TaF3* → TaF2* + F* on the Si-terminated TaSi2(10-12) surface by r2SCAN+rVV10//rev-vdW-DF2 (remark: the same calculation in rev-vdW-DF2 missed its lab check) → E_a from the adsorbed reactant 0.58 eV, E_TS − E(gas-phase reactant) -2.86 eV
an isolated pair of neutral Zn and Lu atoms, lowest electronic state found, spin-unrestricted by scalar-relativistic r2SCAN (remark: spin-contaminated, so the true ground state's may differ) → N_α − N_β at R = 2.2 Å 1, N_α − N_β at R = 2.4 Å 1
gas-phase adduct of NbCl5 with N2H4 preceding protonolysis to Nb(NH2NH)Cl4 and HCl, singlet spin state by PBE0-D3(BJ)//ωB97X-D3(BJ) (remark: not checked against measurements) → enthalpy change from the free reactants at 298 K -115.6 kJ/mol
MoCl3* → MoCl2* + Cl* on the Si-terminated Mo3Si(110) surface by r2SCAN+rVV10//rev-vdW-DF2 (remark: the same calculation in rev-vdW-DF2 missed its lab check; no saddle was found on the path) → maximum energy along the proposed reaction path, relative to the adsorbed reactant 0.22 eV
otherwise H-passivated Si(001)-(2×1) surface, band of the antisymmetric deformation of SiH3 bonded to Ge (2 modes per cell) at the reacting site after the step SiH4(g) → SiH3* + H* (at the two atoms of one dimer (bare Ge and bare Ge)), cell area 2.4 nm² by DFT (PBEsol) (remark: not checked against measurements; the product may have lower forms; rough, from few k-points) → IR intensity per cell summed over both in-plane directions 130 km/mol
product complex of the gas-phase silylation Pt(CH3)3Cp + SiH4 → Pt(SiH3)(CH3)3 + CpH, singlet spin state by r2SCAN-D4//ωB97X-D3(BJ) (remark: not checked against measurements) → enthalpy change from the free reactants at 298 K -18.6 kJ/mol
SiO2 on Si(001) under 1.5% biaxial tension, O atom (bonded to 2 Si at 1.62 Å with an angle of 148°; 5.5 Å into the amorphous SiO2 from the interface) in a stack by PBEsol ΔSCF on HSE06 geometries (remark: atoms' shifts narrowly missed their lab check; one small model of the interface) → ΔBE(O 1s) vs. the amorphous SiO2 interior mean 0.06 eV, initial-state O 1s core-level shift with respect to the average line position inside the a-SiO2 0.03 eV, total minus initial-state O 1s core-level shift (both relative to the mean line inside the amorphous SiO2) 0.03 eV
Ag(111)/Pca2_1-Hf0.5Zr0.5O2(111)/Ag(111) junction in short circuit, 6 cation planes thick, ordered alloy, fcc Ag strained to fit the film, abrupt single-domain model, polarization counted from cubic fluorite, at the interface that the polarization points toward by r2SCAN+rVV10 (remark: not checked against measurements; the electrode is strained by up to 6.6%; an electrode reconstructed) → surface density of contacts between the film's Hf and the electrode's Ag 6.6 per nm², shortest contact distance between film Hf and electrode Ag atoms 3.12 Å, average contact length d_avg from hafnium in the film to silver in the electrode 3.22 Å
gaseous Cr(PF3)3⁻, sextet, anion of: tris(trifluorophosphine)chromium by PBE0-D3(BJ)//ωB97X-D3(BJ) (remark: a ground state's spin is unsure) → doublet energy relative to the sextet without ZPE or thermal corrections 0.21 eV, E_el(quartet) − E_el(sextet) 0.26 eV
heavily Zr-doped In2O3 (Ia-3) with 3.12% substitution on the In sublattice (9.5×10²⁰ cm⁻³), uncharged dopants in a regular array, each next to 6 oxygen atoms, r2SCAN lattice as before doping, point symmetry 2 at the dopant, SOC ignored by LAK on r2SCAN geometries (remark: not checked against measurements; another form is close in energy, and other methods may prefer it) → carrier group velocity at the Fermi surface divided by that of the pristine host band, corrected for the array's zone folding 0.97, spectral weight retained by the unfolded band at E_F 98 %, Zr contribution to the band at the Fermi level 0.4 %, Fermi-surface band character from the original atom on the dopant site, before substitution 1.7 %
4H-carborundum, Va_C-P_C pair, 4H polytype, charge +2, spin 1/2, on the quasi-cubic site of C and the quasi-cubic site of C, about C1 symmetry, nucleus: P with 4 Si at 2.16 to 2.21 Å, part of the defect, 3.56 Å from the atom with the most spin by DD-PBE0 on HSE06 geometries → Voronoi spin population of the atom 0.006 electrons
gaseous SiMe3(iBu), name: isobutyltrimethylsilane by ωB97X-D3(BJ) → Hirshfeld charge q(Si) 0.38 e, sum of Hirshfeld atomic charges within each CH3 ligand -0.10 e, Hirshfeld charge on the isobutyl ligand -0.08 e